Formula; System; Functional; Remark; Formation energy of the most stable site plus percolation barrier for migration, charge +1 [eV]
H interstitial in 3:1:2 (In:Si:Zn) amorphous In-Si-Zn oxide; model 1 (145 atoms/cell), Fermi level at E_C, reservoir ½H2; HSE06 (relaxed in HSE06); "a learned potential made the glass; the activation energy is too high, to judge by measurements on In-Ga-Zn oxides"; 0.25
H interstitial in amorphous In-Ge-O (In:Ge = 5:1); model 5 (155 atoms/cell), Fermi level at E_C, reservoir ½H2; hybrid DFT (HSE06); "a learned potential made the glass; the activation energy is too high, to judge by measurements on In-Ga-Zn oxides"; -0.32
H interstitial in 3:2:1 (In:Ga:Zn) amorphous In-Ga-Zn oxide; model 1 (174 atoms/cell), Fermi level at E_C, reservoir ½H2; DD-PBE0; "a learned potential made the glass; the activation energy is too high, to judge by measurements"; 0.48
H interstitial in amorphous In-W-O (In:W = 5:1); model 2 (165 atoms/cell), Fermi level at E_C, reservoir ½H2; HISS; "a learned potential made the glass; the activation energy is too high, to judge by measurements on In-Ga-Zn oxides"; 0.95